Calculated properties

calcium niobium oxynitride [Cc]
functional: HSE06
computed direct band gap: 3.38 eV

Ge1 O6 Sn1 Zn2 [R3]
functional: HSE06
computed direct band gap: 3.90 eV

Ac2Zr3O9 [P2/c]
functional: HSE06
computed direct band gap: 5.26 eV
computed E$_g$ (with SOC): 5.16 eV

O6 Sc1 Sr2 Ta1 [C2/m]
functional: HSE06
computed direct band gap: 5.09 eV

B2 Ba3 S6 [R-3c]
functional: HSE06
computed direct band gap: 3.98 eV

As1 Li1 Te2 [Cc]
functional: HSE06
computed direct band gap: 0.85 eV

β-Zn$_2$(SeO$_3$)Cl$_2$
functional: HSE06
computed direct band gap: 5.69 eV

Ca2ThSb2I2 [R-3m]
functional: HSE06
computed direct band gap: 1.50 eV